DFT results

Formula & Space group & Theory & Polycrystalline transverse sound velocity [km/s] & Debye temperature from elastic constants [K] \\
\hline
CuAu-ordered InGaP2 & P-4m2 & PET-OMAD-S (machine-learned potential) & 2.768 & 324.8 \\
Cd₃ZnSe₄ & P-43m & GGA-PBEsol & 1.797 & 201.5 \\